Simulation summary

Task: estimate the RPBE on r2SCAN geometries result for Al dissolved in Nb2N in P-31m, No. 162 (element-rich limits at μ_i = μ_i(pure element) or where a vacancy formation energy reaches zero, other compounds neglected) (remark: the same calculation in r2SCAN missed its lab check).
Answer: equilibrium activation energy Q for diffusion via Nb vacancies in the Nb-rich limit, measured from its lowest-energy site 5.49 eV and activation energy for Nb-vacancy-mediated diffusion at equilibrium under N-rich conditions, referenced to the most stable site 4.27 eV

Q: What does RPBE on r2SCAN geometries give for Al dissolved in Nb4N3 in I4/mmm, No. 139 (element-rich limits at μ_i = μ_i(pure element) or where a vacancy formation energy reaches zero, other compounds neglected) (remark: the same calculation in r2SCAN missed its lab check)?
A: The equilibrium activation energy Q for diffusion via Nb vacancies in the Nb-rich limit, measured from its lowest-energy site is 4.50 eV and the activation energy for Nb-vacancy-mediated diffusion at equilibrium under N-rich conditions, referenced to the most stable site is 3.13 eV.

Task: estimate the r2SCAN result for dissolved Cu in NbN in P-6m2 (rich limits set by the pure elements or spontaneous vacancies, ignoring other compounds) (remark: this method missed its lab check).
Answer: equilibrium activation energy Q for diffusion via Nb vacancies in the Nb-rich limit, measured from its lowest-energy site 5.47 eV, activation energy for N-vacancy-mediated diffusion at equilibrium under Nb-rich conditions, referenced to the most stable site 5.80 eV, activation energy for Nb-vacancy-mediated diffusion at equilibrium under N-rich conditions, referenced to the most stable site 2.81 eV and equilibrium activation energy Q for diffusion via N vacancies in the N-rich limit, measured from its lowest-energy site 13.77 eV